amorphous Al2O3 with 7.2 OH groups/nm², surface Al atom (bonded to 5 O, and to F of the adsorbate; 2.0 Å below the adsorbate-free surface's top heavy atom) beside intact adsorbed TaF5, coverage 0.90 per nm²; r²SCAN on r²SCAN+rVV10 geometries (remark: one small patch, and a learned potential made the glass; the surface is metastable, as it has a lower form; a bond of the surface opens); ground-state Bader charge of Al 2.52 e; Bader charge on Al in the core-hole state, including the charge of the hole 3.00 e